{"formula": "Hf at the Cu Σ11 (113) symmetric tilt GB with [1-10] tilt axis (fcc)", "case": "1 solute atom per 0.85 nm²", "xc": "DFT-r2SCAN", "remark": "only its sign was checked against measurements", "Rice-Wang change in the work of separation per solute atom (negative if embrittling) (solute at its most stable site on either fracture surface) [eV]": 0.07, "change in the work of separation per area (solute at its most stable site on either fracture surface) [J/m²]": 0.01}